We ran r2SCAN+rVV10 on a t-ZrO₂ (101) slab in vacuum (P42/nmc, 5 cation layers) (planes indexed in a 3.6 Å × 3.6 Å × 5.2 Å cell, no surface passivation, after in-plane cell relaxation, using pre-relaxation areas) (remark: not checked against measurements) and found that its mean bond length in cation layer 1 (counted from the surface, mean of both faces) is 2.167 Å, its mean bond length in cation layer 2 (counted from the surface, mean of both faces) is 2.159 Å and its mean bond length in cation layer 3 (counted from the surface, mean of both faces) is 2.156 Å.
When the isolated neutral Rh–Sb diatomic system (lowest state found, classical two-body scattering using the repulsive portion of V(R), COM collision energy) is calculated with scalar-relativistic r2SCAN (remark: not checked against measurements), the momentum-transfer cross section (at 100 eV) is 5.31 Å², the momentum-transfer cross section (at 300 eV) is 3.47 Å², the momentum-transfer cross section (at 1000 eV) is 1.94 Å² and the momentum-transfer cross section (at 3000 eV) is 1.06 Å².
We ran HSE06-D3(BJ)//r2SCAN+rVV10 on the reaction SiH3* + H* → SiH2* + H2(g) (elimination from an adsorbed fragment; the group's H leaves with the other site's H, and its Si atom bonds to that site) at an atom of a step's edge and the lower terrace's nearest (C-SiH3 and Si-H) on otherwise H-covered 4H-SiC(0001) with bilayer steps (2.62 nm² cell) (remark: not checked against measurements; a lower path may exist) and found that its activation barrier (from the start of the path) is 2.91 eV and its reverse barrier (from the adsorbed products) is 2.22 eV.
We ran ωB97M-V//ωB97X-D3(BJ) on the gas-phase dissociation Si(iBu)F3 → SiF3 + iBu (remark: not checked against measurements) and found that its bond dissociation energy at 0 K is 4.30 eV.
We ran r2SCAN+rVV10 on r2SCAN geometries on one impact of a neutral 50 eV Ar atom on amorphous SiO2 with 1.4 free OH per nm² (incident at 30° from the normal, on a line that passes 1.84 Å from O 1.0 Å below the top and 1.53 Å from O 2.8 Å below the top, slab at 0 K, at the moment of the greatest force on the projectile) (remark: not checked against measurements; one trajectory, not a mean; a learned potential made the glass) and found that its potential energy (relative to the slab at rest and the projectile far away) is 19.37 eV.
When a surface Cu atom (bonded to 8 Cu, and to Mo of the adsorbate; level with the adsorbate-free surface's top heavy atom) beside reacted MoO2Cl2 (split into ClMoO2 (on Cu) and Cl (on Cu)) on clean (100) surface of copper (surface concentration Γ = 0.99 nm⁻²) is calculated with r2SCAN ΔSCF on r2SCAN+rVV10 geometries (remark: its lab check passed, but had no case like this; other products may be lower), the core-level Cu 2p3/2 binding energy (from the Fermi level, calibrated to one measured line) is 932.89 eV, the core-level Cu 2p3/2 binding-energy shift (relative to the substrate's own line) is 0.09 eV, the initial-state part of the Cu 2p3/2 shift (relative to the substrate's own line) is 0.30 eV and the final-state (screening) part of the Cu 2p3/2 shift (relative to the substrate's own line) is -0.21 eV.
When B19 MoRh (#51) (r2SCAN-optimized geometry with lattice parameters b < a < c) is calculated with r2SCAN + spin-orbit coupling (remark: the lattice has imaginary phonons at 295 K in one or more functionals), the ballistic conductance per area (across the (111) plane) is 1.24 ×10¹⁵ S/m².
We ran r²SCAN on a Zn atom (bonded to 4 O; 3.65 Å from the defect) at an O vacancy holding one H (charge -1; as H on metal; the missing O was bonded to 3 Ga; nearest metals Ga at 1.6 Å, Ga at 1.8 Å, Ga at 2.1 Å, Ga at 3.4 Å and Ga at 3.6 Å) in amorphous In-Ga-Zn-O (In:Ga:Zn = 1:3:2) (remark: not checked against measurements; a learned potential made the glass; metals trap two of the electrons, and in HSE06 such forms are almost never as stable as charge +1; without the cell's charged background, about 0.2 eV higher per unit of positive charge; with the core hole its sign may differ) and found that its initial-state Zn 1s binding-energy shift (relative to its element's mean in the defect-free film) is 0.03 eV and its initial-state Zn 1s binding-energy shift (relative to the same atom without the defect) is 0.03 eV.
We ran PBE0-D3(BJ)/SMD//B3LYP-D4 on the aqueous cleavage of the B-N bond of B(NH2)(OH)-NHB(NH2)2 (a cluster model of boron nitride) by HF2⁻ (with 3 extra explicit water molecules and 1 M etchant, via an associative route) (remark: this method missed its lab check; in ωB97M-V/SMD it lies below a neighboring minimum, so is no barrier from that side) and found that its Gibbs energy of the third transition state relative to the separated reactants (H transfer, 25 °C) is 34.5 kJ/mol.
We ran LAK on r2SCAN geometries on an O atom (bonded to 1 Ga and 2 Zn; 3.94 Å from the defect) at an O vacancy holding one H (charge +1; as H on metal; the missing O was bonded to 1 Ga and 2 Zn; nearest metals Ga at 1.9 Å, Zn at 2.0 Å, Zn at 2.6 Å, Zn at 2.8 Å and Zn at 2.9 Å) in non-crystalline Ga-Zn oxide of metal composition Ga:Zn = 1:5 (remark: such values missed their lab check; a learned potential made the glass; includes a lasting rearrangement of the glass) and found that its quadrupole coupling C_Q of ¹⁷O is 4.48 MHz.
When a nearest-neighbor Sn_Ga–Fᵢ pair in InGaZnO₄ (#10) (Ga and Zn ordered in rows, charge 0, atom: Sn with 5 O at 2.01 to 2.14 Å and 1 F at 2.03 Å, part of the defect) is calculated with PBEsol ΔSCF on r2SCAN geometries (remark: such values missed their lab check, which had only other elements), the core-level Sn 3d binding-energy shift (relative to Sn on Ga's site at charge +1) is -0.54 eV.
When surface-bound SiF₂CH₃ on silicon-terminated NbSi₂(101̄2) is calculated with rev-vdW-DF2, the shortest bond from adsorbate Si to surface Si is 2.37 Å, the C-H bond length within the adsorbate is 1.10 Å, the C-Si bond length within the adsorbate is 1.85 Å and the longest Si-F bond length within the adsorbate is 1.62 Å.